Computed values

Q: What does PBE give for Sb2AsPO10 [C2, No. 5] (ε_[001] = -1.5%, uniaxial)?
A: The longest distance from P to its first shell of neighbours is 1.559 Å and the mean transverse strain is 0.111 %.

Task: estimate the r2SCAN result for B6N5P [Cm, No. 8] (biaxial ε∥ = -1%, (010) plane).
Answer: longest distance from P to its first shell of neighbours 1.830 Å and strain normal to the (010) plane 0.254 %

Task: estimate the PBE result for WP2 [C2/m] (-1% biaxial strain in the (001) plane).
Answer: longest distance from P to its first shell of neighbours 2.772 Å and strain normal to the (001) plane 0.659 %

Q: What does r2SCAN give for Ga3PAs2 [Cc] (+2.25% biaxial strain in the (010) plane)?
A: The longest distance from P to its first shell of neighbours is 2.422 Å and the strain normal to the (010) plane is -1.023 %.

Task: estimate the PBEsol result for Sr3P4 [Fdd2] (+4.5% uniaxial strain along [001]).
Answer: longest distance from P to its first shell of neighbours 2.293 Å and mean transverse strain -0.980 %

Q: What does PBEsol give for Li2PNO2 [Cmc21] (+1% biaxial strain in the (010) plane)?
A: The longest distance from P to its first shell of neighbours is 1.642 Å and the strain normal to the (010) plane is -0.537 %.

Task: estimate the PBEsol result for MoP2 [C2/m, No. 12] (ε_[010] = -2%, uniaxial).
Answer: longest distance from P to its first shell of neighbours 2.776 Å and mean transverse strain 0.346 %

Q: What does PBE give for GaB5P6 [Cm, No. 8] (biaxial ε∥ = +0.75%, (001) plane)?
A: The longest distance from P to its first shell of neighbours is 2.257 Å and the strain normal to the (001) plane is -0.119 %.